According to MGGAC, MgNi2Te3 (P6322) (biaxially strained by -1.6% in the (0001) plane) has a density of states within about 0.4 eV of the Fermi energy of 0.567 states/eV per atom. At the MS-B86bl level, Hf2ZrMo3N6 (P-62m) shows a density of states within about 0.4 eV of the Fermi energy of 0.273 states/eV per atom. According to GAM, Cu2Al9 (P21/c) (+6.75% shear strain between [010] and [100]) has a density of states within about 0.4 eV of the Fermi energy of 0.351 states/eV per atom. According to SOGGA, Fe12NiPd3 (Pm-3m) (constrained to the Fe12Co3Ni lattice) has a density of states within about 0.4 eV of the Fermi energy of 1.140 states/eV per atom, a spin polarization P close to the Fermi level of -45.17 % and a largest single-site spin moment (m_max) of 2.625 Bohr magnetons. At the DFT (PBEsol) level, In2Al2SeS3 (C2/m) (C2/m ordering, 60% unlike pairs) shows a density of states within about 0.4 eV of the Fermi energy of 0.079 states/eV per atom and an E_rel (reference: Cm ordering, 40% unlike pairs) of -9.569 meV per atom. At the DFT (r2SCAN) level, Cu2ZnGaTe4 (Fmm2) shows a density of states within about 0.4 eV of the Fermi energy of 0.427 states/eV per atom. At the vdW-DF2 level, MnNi10 (C2/m) (+3.6% uniaxial strain along [010], other dimensions held) shows a density of states within about 0.4 eV of the Fermi energy of 1.473 states/eV per atom, a spin polarization P close to the Fermi level of -34.80 % and a largest single-site spin moment (m_max) of 3.052 Bohr magnetons. At the DFT (r2SCAN) level, Pd2PtNi3 (R-3m) shows a density of states within about 0.4 eV of the Fermi energy of 0.924 states/eV per atom, a spin polarization P close to the Fermi level of -59.52 % and a largest single-site spin moment (m_max) of 0.979 Bohr magnetons. At the optPBE-vdW level, ZnRhF6 (P-3) shows a density of states within about 0.4 eV of the Fermi energy of 0.644 states/eV per atom, a spin polarization P close to the Fermi level of -37.99 % and a largest single-site spin moment (m_max) of 0.522 Bohr magnetons. According to DFT (PBEsol), Fe2PtPd4Ni5 (Pm) (biaxially strained by +2.25% in the (001) plane) has a density of states within about 0.4 eV of the Fermi energy of 1.078 states/eV per atom, a spin polarization P close to the Fermi level of -50.49 %, a largest single-site spin moment (m_max) of 3.065 Bohr magnetons, a strain energy per atom of 12.40 meV per atom and an avg. in-plane stress (+ = tension) of 6.961 GPa. According to DFT-LDA, Hf2WSi3C6 (P3m1) has a density of states within about 0.4 eV of the Fermi energy of 0.214 states/eV per atom. According to DFT (PBEsol), Pt6CuSb (I4/mmm) has a density of states within about 0.4 eV of the Fermi energy of 0.743 states/eV per atom. At the DFT (r2SCAN) level, Ti3Co2Ni (C2/c) (uniaxial strain ε = -2.25% along [001]) shows a density of states within about 0.4 eV of the Fermi energy of 0.598 states/eV per atom, a strain energy per atom of 5.020 meV per atom and a uniaxial stress (tension positive) of -5.016 GPa. According to N12, Ba2Ca2Hg4BiSb3 (Cm) has a density of states within about 0.4 eV of the Fermi energy of 0.360 states/eV per atom. At the rMS-RPBEl level, Ag2AlO4 (I41/a) (constrained to the Ag2InO4 lattice) (remark: doubtful: the average over energy may be far from the value at the Fermi level itself, and can even change the other way) shows a density of states within about 0.4 eV of the Fermi energy of 0.535 states/eV per atom. According to mBEEF, Sc4NiPt3Cu4Sn4 (P-43m) (biaxially strained by +1% in the (001) plane) has a density of states within about 0.4 eV of the Fermi energy of 0.340 states/eV per atom. According to DFT (r2SCAN), SrMoO3 (Imma) (+0.8% biaxial strain in the (001) plane) has a density of states within about 0.4 eV of the Fermi energy of 0.381 states/eV per atom, a strain energy per atom of 1.487 meV per atom and an avg. in-plane stress (+ = tension) of 2.420 GPa. At the hybrid DFT (HSE06) level, MnFe8Pt2Pd (Amm2) (under +6.75% shear between [001] and [010]) (remark: not the ground state; doubtful: the cells may differ in a second way, such as a distortion that only some of them made, so their differences needn't come from the stated change) shows a density of states within about 0.4 eV of the Fermi energy of 0.373 states/eV per atom. At the hybrid DFT (HSE06) level, AuSn (Immm) shows a density of states within about 0.4 eV of the Fermi energy of 0.404 states/eV per atom. According to DFT-LDA, Si6CSn4Ge (P1) (biaxially strained by -0.5% in the (010) plane) has a density of states within about 0.4 eV of the Fermi energy of 0.082 states/eV per atom, a strain energy per atom of 0.593 meV per atom and an avg. in-plane stress (+ = tension) of -0.902 GPa. According to hybrid DFT (HSE06), Ti2TaNbNi2Si10 (I4/mmm) has a density of states within about 0.4 eV of the Fermi energy of 0.281 states/eV per atom. At the DFT (r2SCAN) level, Sr3Pd3Ga2Sn (Cm) shows a density of states within about 0.4 eV of the Fermi energy of 0.404 states/eV per atom and a configurational energy (Amm2 ordering taken as zero) of -8.920 meV per atom. At the DFT (PBEsol) level, Si5Se5S (Cm) (constrained to the Ge5Se5S lattice) shows a density of states within about 0.4 eV of the Fermi energy of 0.352 states/eV per atom. According to DFT (r2SCAN), ZrCoSi (Pnma) (biaxially strained by -1.2% in the (010) plane) has a density of states within about 0.4 eV of the Fermi energy of 0.659 states/eV per atom, a strain energy per atom of 4.322 meV per atom and an avg. in-plane stress (+ = tension) of -4.012 GPa.